First-principles data

Q: What does r2SCAN+rVV10 give for L12 Pd3La?
A: The theoretical bandgap is 0.00 eV.
Experiment gives Pd3La (Pm-3m) a band gap of 0 eV (a metal, no gap).

Q: What does r2SCAN, from the optical spectrum give for ZrRhCu2 (I4/mmm)?
A: The Drude plasma frequency is 4.74 eV.

Task: estimate the HSE06 hybrid DFT result for Li2KF3 (P-62m).
Answer: theoretical bandgap 8.24 eV

Q: What does vdW-DF3-opt2 give for Ta2Se3S3 (Pm)?
A: The net spin moment is 0.00 μB per atom.

Q: What does r2SCAN meta-GGA give for Hg2MgSr (P4/mmm)?
A: The E_f is -0.40 eV atom⁻¹.

Q: What does r2SCAN+rVV10 give for NaICl2 (R-3m)?
A: The E_f is -1.16 eV atom⁻¹.

Q: What does r2SCAN meta-GGA give for InCdMg4 (Amm2)?
A: The E_f is -0.09 eV atom⁻¹.

Task: estimate the r2SCAN meta-GGA result for Al5NiCoLa (Imm2).
Answer: electrical resistivity due to phonon scattering at 300 K along the least resistive direction 12.58 micro-ohm cm, ratio of the largest to the smallest principal resistivity 1.91, r2SCAN electron-phonon resistivity at 77 K in the Ziman approximation 2.13 micro-ohm cm, temperature coefficient of the phonon-limited resistivity at 300 K in r2SCAN 0.381 % per K, r2SCAN Drude scattering time τ at 300 K 16.0 fs and r2SCAN plasma frequency 4.26 eV